{"compound": "trigonal Te", "space_group": "P3221", "system": "neutral Te vacancy, under +1% of biaxial strain in the (0001) plane, 27-atom cell", "method": "PBE+D3(BJ)", "remark": "doubtful", "net spin magnetization integrated over the cell [Bohr magnetons]": 0.201, "largest local spin magnetic moment μ_spin [Bohr magnetons]": 0.028}
{"compound": "cubic SrTiO3", "space_group": "Pm-3m", "system": "N substituting for O, 8.33% N", "method": "revPBE", "net spin magnetization integrated over the cell [Bohr magnetons]": 1, "largest local spin magnetic moment μ_spin [Bohr magnetons]": 0.589}
{"compound": "H4PF", "space_group": "P63mc, no. 186", "system": "V_H^{×} (next to 1 P), 36-site supercell", "method": "DFT-PBEsol", "net spin magnetization integrated over the cell [Bohr magnetons]": 1, "largest local spin magnetic moment μ_spin [Bohr magnetons]": 0.100}
{"compound": "tungsten trioxide (WO3)", "space_group": "P-421m, no. 113", "system": "Ta_W, 25% Ta doping", "method": "DFT (r2SCAN)", "remark": "doubtful: the moment doesn't fit the electron count, so bands are partly filled on this k-mesh", "net spin magnetization integrated over the cell [Bohr magnetons]": 0.778, "largest local spin magnetic moment μ_spin [Bohr magnetons]": 0.217}
{"compound": "Zr2N2S", "space_group": "P63/mmc, no. 194", "system": "Zr_i^{×}, 40-site supercell", "method": "DFT (r2SCAN)", "remark": "doubtful", "net spin magnetization integrated over the cell [Bohr magnetons]": 0.161, "largest local spin magnetic moment μ_spin [Bohr magnetons]": 0.058}
{"compound": "W4SeTe7", "space_group": "Cm, no. 8", "system": "As_Te (site 6 of 7), 1 out of 14", "method": "r²SCAN+rVV10", "remark": "doubtful: the moment doesn't fit the electron count, so bands are partly filled on this k-mesh", "net spin magnetization integrated over the cell [Bohr magnetons]": 0.750, "largest local spin magnetic moment μ_spin [Bohr magnetons]": 0.127}
{"compound": "In2PAs", "space_group": "P3m1", "system": "Si substituting for As (site 3 of 3), 8.33% Si", "method": "DFT-PBEsol", "remark": "doubtful: the moment doesn't fit the electron count, so bands are partly filled on this k-mesh", "net spin magnetization integrated over the cell [Bohr magnetons]": 0.541, "largest local spin magnetic moment μ_spin [Bohr magnetons]": 0.072}
{"compound": "wurtzite ZnS", "space_group": "P63mc", "system": "N substituting for S, 1 in 18", "method": "DFT-PBE", "remark": "doubtful", "net spin magnetization integrated over the cell [Bohr magnetons]": 0.191, "largest local spin magnetic moment μ_spin [Bohr magnetons]": 0.032}
{"compound": "Cd3Hg2Te5", "space_group": "Cm, no. 8", "system": "Bi_Cd (site 3 of 3), 1 out of 9", "method": "DFT (r2SCAN)", "remark": "doubtful", "net spin magnetization integrated over the cell [Bohr magnetons]": 0.111, "largest local spin magnetic moment μ_spin [Bohr magnetons]": 0.036}
{"compound": "ZnLa2TiO6", "space_group": "R-3, no. 148", "system": "Zn_La^{×}, 30-site supercell", "method": "DFT-PBE", "remark": "doubtful: the moment doesn't fit the electron count, so bands are partly filled on this k-mesh", "net spin magnetization integrated over the cell [Bohr magnetons]": 0.518, "largest local spin magnetic moment μ_spin [Bohr magnetons]": 0.034}
{"compound": "In2AlGaN4", "space_group": "Pm, no. 6", "system": "N_i^{×}, 32-site supercell", "method": "DFT-PBE", "net spin magnetization integrated over the cell [Bohr magnetons]": 1.074, "largest local spin magnetic moment μ_spin [Bohr magnetons]": 0.307}
{"compound": "GeS", "system": "Cl substituting for S in a sheet, 1 in 16", "method": "HSE03", "remark": "doubtful", "net spin magnetization integrated over the cell [Bohr magnetons]": 1}